Calculated properties

Calculations on LuAsO4 in I41/amd with DFT (r2SCAN) yield a calculated largest E_g near the Fermi energy of 4.715 eV and a calculated electronic gap between occupied and empty levels of 4.715 eV.
Calculations on the (100) CGeSi2 surface in P-4m2, no. 115 (film thickness 5.2 Å) with PET-MAD-S 1.6 (machine-learned potential) yield a surface energy σ of 1.31 J/m^2.
Calculations on the (100) Al2As3Ga surface in I-4m2, no. 119 (film thickness 6.0 Å) with DFT (r2SCAN) yield an electron affinity of 4.98 eV.
Calculations on wurtzite SZn in P63mc, no. 186 with PET-OMAD-S+D3(BJ) (machine-learned potential) yield a ΔH_f of -0.87 eV per atom. Experiment gives SZn (β, F-43m) a formation enthalpy of -203 kJ/mol.
Calculations on the (0001) In3Ni2 surface in P-3m1, no. 164 (film thickness 21.5 Å) with DFT (PBE) yield a surface energy σ of 0.99 J/m^2.
Calculations on Li2SSb2Se3 in Pm, no. 6 with DFT (r2SCAN) yield a volume of 24.1 Å3/atom.
Calculations on the neutral silver vacancy in AgBiK2Sb2 in P-4m2, no. 115 (calculated in a cell of 24 atoms) with PW91 (remark: doubtful) yield a density of states within about 0.4 eV of the Fermi energy of 0.311 states/eV per atom.
Calculations on a sheet of W3MoSTe7 in Pm (2 layers) with PBE+rVV10L (remark: doubtful) yield a workfunction of 4.43 eV.
With PBE+D3(BJ), we obtain for Ga3Se2Te in Cm, no. 8 an a of 16.30 angstrom, a lattice constant b of 3.891 angstrom, a lattice constant c of 12.21 angstrom, a ρ of 5.185 g/cm3, an average nearest-neighbor distance of 2.494 angstrom and a conventional-cell β of 125.1 degrees.
Calculations on PtNiGeSi in Pmn21 with MACE-MPA-0 (machine-learned potential) yield a frequency of the lowest Γ-point optical mode (negative values denote imaginary frequencies) of 64.37 cm^-1.
With DFT (r2SCAN), we obtain for the neutral oxygen vacancy (site 1 of 2) in AlGa3O6 in R3, no. 146 (calculated in a cell of 40 atoms) an average outward displacement of the defect's nearest neighbors of -0.093 angstrom and a maximum atomic displacement in the host lattice of 0.333 angstrom.
With DFT (PBEsol), we obtain for BCoNi in Fmmm, no. 69 a ΔH_f of -0.32 eV per atom.
Calculations on chlorine replacing oxygen (6-fold site) in O6Sr2TiZr in I4/m, no. 87 (1/18 substitution) with DFT (r2SCAN) yield an a of 5.658 angstrom, a lattice constant c of 8.416 angstrom, a mean distance between the dopant and its 2 nearest neighbours of 2.447 angstrom and a lattice volume change on a per-atom basis of 4.006 %.
With DFT (PBEsol), we obtain for a (111)-oriented film of PtSn2 (thickness of about 11 Å, with substitution of the outermost Sn by Ru) an average nearest-neighbor distance of 2.691 angstrom, a z_max − z_min of the atomic positions of 7.391 angstrom and a nearest-neighbor distance between a substituted site and the rest of the film of 2.637 angstrom.
With PET-OMAD-S (machine-learned potential), we obtain for the (001) C49 Si2Zr surface (film thickness 9.1 Å) a surface energy σ of 1.72 J/m^2.
Calculations on the (010) surface of TiMo in Cmmm (18.4 Å film) with DFT-LDA yield a surface energy σ of 2.52 J/m^2.